Simulation summary

Hf0.5Zr0.5O2 in the tetragonal P42/nmc structure with Y replacing 12.5% of the cations, charge-balanced by vacancies on 3.12% of the O sites (on a (111) polar-phase template at -2% epitaxial strain, in its own energetically favored orientation, one Hf14Zr14Y4O62 quasirandom configuration) was studied in r²SCAN+rVV10, where its Z*(Y), mean equals 3.97 e, its Z*(Hf), mean equals 5.23 e, its Z*(Zr), mean equals 5.34 e and its Z*(O), mean equals -2.64 e.
P21/c HfO2 with 6.25% of the cations replaced by Y and 6.25% by Nb (on a (001) polar-phase template at +2% epitaxial strain, in its own energetically favored orientation, one Hf28Y2Nb2O64 quasirandom configuration) was studied in r²SCAN+rVV10, where its Z*(Y), mean equals 3.96 e, its Z*(Hf), mean equals 5.16 e, its Z*(Nb), mean equals 6.17 e and its Z*(O), mean equals -2.58 e.
Within r²SCAN+rVV10, ZrO2 in the tetragonal P42/nmc structure with Y replacing 6.25% of the cations, charge-balanced by vacancies on 1.56% of the O sites (on a (001) polar-phase template at +2% epitaxial strain, in its own energetically favored orientation, one Zr30Y2O63 quasirandom configuration) (remark: the tetragonal cell is distorted, and is tetragonal only on average) is found to have a Z*(Y), mean of 3.98 e, a Z*(Zr), mean of 5.30 e and a Z*(O), mean of -2.65 e.
Within r²SCAN+rVV10, P21/c Hf0.5Zr0.5O2 with 6.25% of the cations replaced by Y, charge-balanced by O vacancies at 1.56% site concentration (on a (001) polar-phase template at -3% epitaxial strain, in its own energetically favored orientation, one Hf15Zr15Y2O63 quasirandom configuration) is found to have a Z*(Y), mean of 3.93 e, a Z*(Hf), mean of 5.15 e, a Z*(Zr), mean of 5.24 e and a Z*(O), mean of -2.60 e.